Computed values

Mo2ReS4Se2 (Cm); r²SCAN+D3(BJ); average interlayer spacing: 6.219 angstrom
Hf2TaSe4Te2 (C2/m); r²SCAN+D3(BJ); average interlayer spacing: 6.556 angstrom
CoTeI (C2/m); r²SCAN+rVV10; average interlayer spacing: 6.288 angstrom
Mo2SSeTe2 (C2/m); HSE06+D3; average interlayer spacing: 6.746 angstrom
ordered MoSe0.5Te1.5 (Cm); r²SCAN+rVV10; average interlayer spacing: 7.006 angstrom
BiSbSTe2 (Cm); rev-vdW-DF2; average interlayer spacing: 9.810 angstrom
ordered InTe0.5Se0.5 (Cm); HSE06+D3; average interlayer spacing: 5.109 angstrom
platinum selenide (PtSe4) (P21/c); r²SCAN+D3(BJ); average interlayer spacing: 6.622 angstrom
hafnium tin sulfide (HfSn2S6) (C2/m); r²SCAN+D3(BJ); average interlayer spacing: 5.942 angstrom
TaWS2Se2 (Cm); r²SCAN+D3(BJ); average interlayer spacing: 6.245 angstrom
TaPdNiTe3 (P21/m); r²SCAN+D3(BJ); average interlayer spacing: 6.877 angstrom
HfTiS2Se2 (Pm); r²SCAN+D3(BJ); average interlayer spacing: 5.977 angstrom
HgPH3 (P21/m), sheet, 2 layers; r²SCAN+rVV10 (remark: doubtful: two programs disagree under rVV10); average interlayer spacing: 5.826 angstrom
ordered W0.4Mo0.6S2 (Cm); r²SCAN+D3(BJ); average interlayer spacing: 6.165 angstrom
Sb2SSeI2 (Pm); rVV10; average interlayer spacing: 6.446 angstrom
Hf3S4Te2 (C2/m); r²SCAN+D3(BJ); average interlayer spacing: 6.580 angstrom
hafnium titanium tin sulfide (Hf2Ti2SnS10) (C2/m); r²SCAN+D3(BJ); average interlayer spacing: 5.820 angstrom
bismuth bromide (BiBr3) (P21/c); r²SCAN+D3(BJ); average interlayer spacing: 6.434 angstrom
TaSn3SSe7 (Pm); r²SCAN+D3(BJ); average interlayer spacing: 6.167 angstrom
hafnium zirconium niobium sulfide (Hf2ZrNbS8) (Pm); r²SCAN+D3(BJ); average interlayer spacing: 5.855 angstrom
indium telluride (In2Te3) (C2/m); HSE06+D3; average interlayer spacing: 7.598 angstrom
iron tantalum telluride (FeTaTe3) (P21/m); rev-vdW-DF2; average interlayer spacing: 6.875 angstrom
TaMoS2Se2 (P2/m); r²SCAN+D3(BJ); average interlayer spacing: 6.273 angstrom
ordered Sb2S0.5Te2.5 (Cm); HSE06+D3; average interlayer spacing: 10.25 angstrom
titanium molybdenum rhenium sulfide (TiMoReS6) (Cm); r²SCAN+D3(BJ); average interlayer spacing: 6.048 angstrom
RuTlOCl4 (C2/m); r²SCAN+rVV10; average interlayer spacing: 5.661 angstrom
In4S3Se3 (Pm); r²SCAN+D3(BJ); average interlayer spacing: 13.56 angstrom
rhodium bromide (RhBr3) (C2/m); HSE06+D3; average interlayer spacing: 6.220 angstrom
Hf3TiS4Se4 (Cm); HSE06+D3; average interlayer spacing: 6.185 angstrom
InSb5Te9 (Cm); HSE06+D3; average interlayer spacing: 10.23 angstrom
calcium cadmium iodide (Ca2CdI6) (C2/m); HSE06+D3; average interlayer spacing: 7.168 angstrom
In3GaTeSe3 (Pm); r²SCAN+D3(BJ); average interlayer spacing: 8.486 angstrom